Calculated properties

| compound | case | functional | mean lateral stress (at the highest normal stress, tension positive) [GPa] | shear stress on the boundary plane (at the highest normal stress) [GPa] |
|---|---|---|---|---|
| Σ = 5 (310) symmetric tilt boundary about [001] in fcc copper decorated with substitutional selenium | 0 K tensile test normal to the grain boundary with no lateral cell relaxation, one Se atom for every 0.20 nm² of boundary, 40-site bicrystal model measuring 3.6 Å in its narrowest direction with a boundary every 12 Å | r2SCAN meta-GGA | 6.9 | 1.0 |